Compound & Space group & System & Theory & Remark & Result \\
\hline
CaPbTi2O6 & Pmm2 & - & r2SCAN meta-GGA & doubtful & electron effective mass 0.97 m_e \\
lead aluminum tantalum oxide (Pb2AlTaO6) & P4/mmm & - & HSE06 hybrid DFT & - & theoretical band gap 2.55 eV \\
W-Co-Al compound W2Co3Al & Cmmm & -3.6% biaxial strain in (001), no Poisson relaxation & PET-OMat-S (machine-learned potential) & - & strain energy 58.94 meV/atom; average of the two in-plane principal stresses (tension taken as positive) -22.59 GPa \\
BaSrGa4S4Se4 & C222 & at 4 GPa & DFT (PBEsol) & - & theoretical Eg (direct) 2.172 eV \\